{"formula": "Sc6ZrS8", "sg": "Fm-3m", "case": "neutral Zr-on-S antisite (5-fold site), 30-atom cell", "xc": "GGA-PBEsol", "DOS near E_F (about ±0.4 eV) [states/eV per atom]": 0.489}
{"formula": "KRbCo4Se4 (potassium rubidium cobalt selenide)", "sg": "Cmmm, #65", "xc": "GGA-PBEsol", "DOS near E_F (about ±0.4 eV) [states/eV per atom]": 0.859, "spin polarisation near the Fermi level [%]": 22.92, "isotropic shear modulus μ (Hill approximation) [GPa]": 29.33, "modulus of elasticity (Hill average) [GPa]": 73.17, "maximum phonon frequency at Γ (simulation cell) [cm-1]": 270.9, "highest spin moment of any atom [μ_B]": 0.767}
{"formula": "LiRhF6 (lithium rhodium fluoride)", "sg": "R-3, #148", "xc": "GGA-PBEsol", "DOS near E_F (about ±0.4 eV) [states/eV per atom]": 0.515, "spin polarisation near the Fermi level [%]": -85.02, "highest spin moment of any atom [μ_B]": 1.147}
{"formula": "LaPdCd intermetallic", "sg": "P31m, #157", "case": "neutral Cd vacancy defect, 27-atom simulation cell", "xc": "r²SCAN+SOC", "DOS near E_F (about ±0.4 eV) [states/eV per atom]": 0.699}
{"formula": "ZnAl intermetallic", "sg": "P4/nmm, #129", "case": "neutral antisite Al on the Zn sublattice, 32-atom simulation cell", "xc": "HSE", "remark": "doubtful", "DOS near E_F (about ±0.4 eV) [states/eV per atom]": 0.302}
{"formula": "Hf8CN7", "sg": "P2/m, #10", "case": "neutral Hf vacancy defect (site 4 of 4), 32-atom simulation cell", "xc": "r²SCAN-L", "DOS near E_F (about ±0.4 eV) [states/eV per atom]": 0.245}
{"formula": "Hf3Te (hafnium telluride)", "sg": "P1, #1", "case": "S at the Te position, 1 out of 8", "xc": "HSE", "DOS near E_F (about ±0.4 eV) [states/eV per atom]": 0.471}
{"formula": "TiTa6W5", "sg": "Immm", "case": "neutral Ti-on-Ta antisite (next to 1 Ti and 7 W), 24-atom cell", "xc": "HSE", "DOS near E_F (about ±0.4 eV) [states/eV per atom]": 0.735}
{"formula": "scandium monoselenide (ScSe)", "sg": "P-6m2, #187", "xc": "mBEEF", "DOS near E_F (about ±0.4 eV) [states/eV per atom]": 1.009}
{"formula": "CmO2", "sg": "Fm-3m, #225", "case": "Cl at the O position, 1 out of 16", "xc": "r²SCAN", "remark": "doubtful", "DOS near E_F (about ±0.4 eV) [states/eV per atom]": 0.577, "spin polarisation near the Fermi level [%]": 100}
{"formula": "BaPt2Ga2 intermetallic", "sg": "I4/mmm, #139", "xc": "r²SCAN", "DOS near E_F (about ±0.4 eV) [states/eV per atom]": 0.515}
{"formula": "CaPd6In6 intermetallic", "sg": "Immm, #71", "case": "Au at the Pd position (site 2 of 2), x_Au = 16.7%", "xc": "HSE", "DOS near E_F (about ±0.4 eV) [states/eV per atom]": 0.404}
{"formula": "ZrWTi3C5", "sg": "R3m", "xc": "optB86b-vdW", "DOS near E_F (about ±0.4 eV) [states/eV per atom]": 0.279}
{"formula": "Fe5Al3B2 (iron aluminum boride)", "sg": "P4/mbm, #127", "case": "O at the B position, x_O = 12.5%", "xc": "HSE", "remark": "doubtful: the cell isn't fully relaxed", "DOS near E_F (about ±0.4 eV) [states/eV per atom]": 0.253, "spin polarisation near the Fermi level [%]": -24.84, "total spin moment per cell [μ_B]": 47.91, "highest spin moment of any atom [μ_B]": 3.009}
{"formula": "WTiO4 (tungsten titanium oxide)", "sg": "Pmc21, #26", "xc": "r²SCAN+rVV10", "DOS near E_F (about ±0.4 eV) [states/eV per atom]": 0.463}
{"formula": "tantalum disilicide (TaSi2)", "sg": "P3212, #153", "xc": "GGA-PBEsol", "DOS near E_F (about ±0.4 eV) [states/eV per atom]": 0.308}
{"formula": "Sc2IrPd3Si4 (scandium iridium palladium silicide)", "sg": "C222, #21", "case": "In at the Pd position (4-fold site), 1 out of 9", "xc": "HSE", "DOS near E_F (about ±0.4 eV) [states/eV per atom]": 0.329}
{"formula": "Co3PdNi", "sg": "R3m", "case": "Fe substituting for Co (next to 9 Co and 3 Ni), 16.7% Fe", "xc": "r²SCAN", "DOS near E_F (about ±0.4 eV) [states/eV per atom]": 0.920, "spin polarisation near the Fermi level [%]": -68.47, "highest spin moment of any atom [μ_B]": 2.981}
{"formula": "Ag2In intermetallic", "sg": "P-62m, #189", "case": "Cd at the In position (site 1 of 2), 1 out of 9", "xc": "HSE", "remark": "doubtful: the k-mesh, or the interpolation on it, may be too coarse", "DOS near E_F (about ±0.4 eV) [states/eV per atom]": 0.223}
{"formula": "Y4SiPTe2", "sg": "P2/m, #10", "case": "Sn at the Si position, 1 out of 4", "xc": "DFT-LDA", "DOS near E_F (about ±0.4 eV) [states/eV per atom]": 0.294}
{"formula": "W2Ta5CN6", "sg": "P3m1, #156", "case": "O at the N position (site 3 of 6), x_O = 4.17%", "xc": "r²SCAN+SOC", "DOS near E_F (about ±0.4 eV) [states/eV per atom]": 0.285}
{"formula": "Ni5Si2 (nickel silicide)", "sg": "Cccm, #66", "xc": "r²SCAN", "DOS near E_F (about ±0.4 eV) [states/eV per atom]": 0.575}
{"formula": "MgSc2Zn intermetallic", "sg": "P4/mmm, #123", "case": "neutral antisite Sc on the Mg sublattice, 32-atom simulation cell", "xc": "HSE12s", "DOS near E_F (about ±0.4 eV) [states/eV per atom]": 0.734}
{"formula": "Zn3Al2Sn3N8 (zinc aluminum tin nitride)", "sg": "Pm, #6", "xc": "DFT-LDA", "DOS near E_F (about ±0.4 eV) [states/eV per atom]": 0.112}